Calculated properties

compound; space group; functional; remark; maximum zone-center phonon frequency (no LO-TO splitting) [cm^-1]
TiCo2Al; P4/mmm; LDA; without LO-TO splitting; 411